Task: estimate the HSE06 with spin–orbit coupling result for holes in potassium tungsten oxide (K2WO4) (C2/m, no. 12).
Answer: Seebeck coefficient at 900 K (doping 1e+18 per cm³) 794 μV/K, Seebeck coefficient at 900 K (doping 1e+19 per cm³) 596 μV/K, Seebeck coefficient at 900 K (doping 1e+20 per cm³) 398 μV/K and Seebeck coefficient at 900 K (doping 1e+21 per cm³) 206 μV/K

Task: estimate the HSE06 with spin–orbit coupling result for electrons in LiN3·H2O (P6_3/mcm, no. 193).
Answer: Seebeck coefficient at 900 K (doping 1e+18 per cm³) -691 μV/K, Seebeck coefficient at 900 K (doping 1e+19 per cm³) -493 μV/K, Seebeck coefficient at 900 K (doping 1e+20 per cm³) -296 μV/K and Seebeck coefficient at 900 K (doping 1e+21 per cm³) -111 μV/K

Q: What does r²SCAN with spin–orbit coupling give for holes in mercury zinc selenide (HgZn3Se4) (Pmn2_1, no. 31)?
A: The Seebeck coefficient at 900 K (doping 1e+18 per cm³) is 648 μV/K, the Seebeck coefficient at 900 K (doping 1e+19 per cm³) is 459 μV/K, the Seebeck coefficient at 900 K (doping 1e+20 per cm³) is 270 μV/K and the Seebeck coefficient at 900 K (doping 1e+21 per cm³) is 116 μV/K.

Task: estimate the r²SCAN with spin–orbit coupling result for holes in B1 O3 P1 Sr3 (P6_3/mmc, no. 194).
Answer: Seebeck coefficient at 900 K (doping 1e+18 per cm³) 764 μV/K, Seebeck coefficient at 900 K (doping 1e+19 per cm³) 565 μV/K, Seebeck coefficient at 900 K (doping 1e+20 per cm³) 366 μV/K and Seebeck coefficient at 900 K (doping 1e+21 per cm³) 165 μV/K